* orthorhombic barium sulfate [Pnma]: r²SCAN+rVV10 density 4.55 g/cm³, energy above competing phases -161 meV/atom, cohesive energy 5.30 eV/atom; vs lab value: density = 4.48 g/cm³ (baryte, 293 K), cohesive energy = 2929 kJ/mol (298 K, standard enthalpy of atomisation)
* wurtzite-derived cadmium germanium nitride: r²SCAN density 6.74 g/cm³, energy above competing phases -7 meV/atom, cohesive energy 3.74 eV/atom
* tetragonal Ga7PdPr2 [P-4m2]: r²SCAN density 7.46 g/cm³, energy above competing phases 36 meV/atom, states at Fermi level 0.34 per eV per atom
* orthorhombic Bi3SrO7 [Pnma]: r²SCAN density 7.61 g/cm³, energy above competing phases 138 meV/atom, cohesive energy 3.99 eV/atom, states at Fermi level 0.26 per eV per atom
* monoclinic BaSiP2 [C2/c]: r²SCAN+rVV10 density 3.85 g/cm³, energy above competing phases -17 meV/atom, cohesive energy 4.43 eV/atom
* KTaSe3 [P63mc]: r²SCAN+rVV10 density 5.49 g/cm³, energy above competing phases 21 meV/atom, cohesive energy 4.55 eV/atom, states at Fermi level 0.12 per eV per atom
* orthorhombic GaBaGe2As3 [Pnma]: r²SCAN+rVV10 density 5.64 g/cm³, energy above competing phases 30 meV/atom, cohesive energy 3.77 eV/atom
* tetragonal NiMo9Si6 [I-42m]: r²SCAN+rVV10 density 8.17 g/cm³, energy above competing phases 43 meV/atom, cohesive energy 5.88 eV/atom, states at Fermi level 0.52 per eV per atom
* cubic perovskite potassium magnesium hydride: r²SCAN+rVV10 density 1.75 g/cm³, energy above competing phases -19 meV/atom, cohesive energy 2.33 eV/atom
* SC16 gallium(III) arsenide [Pa-3]: r²SCAN density 5.70 g/cm³, energy above competing phases 164 meV/atom, cohesive energy 3.14 eV/atom, states at Fermi level 0.00 per eV per atom; vs lab value: GaAs (F-43m): cohesive energy = 146 kcal/mol; GaAs (cubic, F-43m): density = 5.32 g/cm³ (298 K)
* CaO [Pm-3m]: r²SCAN+rVV10 density 3.85 g/cm³, energy above competing phases 463 meV/atom, cohesive energy 5.35 eV/atom; vs lab value: CaO (Fm-3m): cohesive energy = 5.5 eV per atom (from formation heats); CaO (cubic, Fm-3m): density = 3.34 g/cm³ (298 K)
* NiAs-type SnIr: r²SCAN density 13.30 g/cm³, energy above competing phases -20 meV/atom, cohesive energy 5.45 eV/atom, states at Fermi level 0.37 per eV per atom
* tetragonal ordered AgIn0.5Ga0.5Se2 [I-4]: r²SCAN+rVV10 density 5.71 g/cm³, energy above competing phases 1 meV/atom, cohesive energy 3.36 eV/atom
* HfZrP [Pnma]: r²SCAN density 9.03 g/cm³, energy above competing phases 12 meV/atom, cohesive energy 6.29 eV/atom, states at Fermi level 0.59 per eV per atom
* hexagonal Ga3RuCa2 [P63/mmc]: r²SCAN density 5.64 g/cm³, energy above competing phases -11 meV/atom, cohesive energy 3.68 eV/atom, states at Fermi level 0.54 per eV per atom
* Ca2InSbO6 [P21/c]: r²SCAN density 5.49 g/cm³, energy above competing phases -28 meV/atom, cohesive energy 5.06 eV/atom
* rhombohedral Cu3LuS3 [R-3]: r²SCAN density 6.46 g/cm³, energy above competing phases 8 meV/atom, cohesive energy 4.53 eV/atom; vs lab value: Cu3LuS3 (trigonal, P-3): density = 6.4 g/cm³ (X-ray density)
* Mg2CdZnS4 [I-42m]: r²SCAN+rVV10 density 3.31 g/cm³, energy above competing phases 36 meV/atom, cohesive energy 3.62 eV/atom
* orthorhombic CoMnP [Pnma]: r²SCAN density 7.10 g/cm³, energy above competing phases -103 meV/atom, cohesive energy 4.42 eV/atom, states at Fermi level 0.29 per eV per atom
* trigonal Fe2Ac3O9 [P-3m1]: r²SCAN+U density 8.64 g/cm³, energy above competing phases 53 meV/atom, states at Fermi level 0.21 per eV per atom
* orthorhombic Ag4SrSi2 [Cmmm]: r²SCAN density 7.04 g/cm³, energy above competing phases 35 meV/atom, cohesive energy 3.42 eV/atom, states at Fermi level 0.34 per eV per atom
* monoclinic SnSeS [P21/c]: r²SCAN+rVV10 density 4.38 g/cm³, energy above competing phases 99 meV/atom, cohesive energy 3.47 eV/atom
* orthorhombic OsTi3B4 [Amm2]: r²SCAN density 7.74 g/cm³, energy above competing phases 224 meV/atom, cohesive energy 6.68 eV/atom, states at Fermi level 0.24 per eV per atom
* tetragonal ZnBaSbH [P4/nmm]: r²SCAN+rVV10 density 5.80 g/cm³, energy above competing phases 130 meV/atom, cohesive energy 2.96 eV/atom, states at Fermi level 0.10 per eV per atom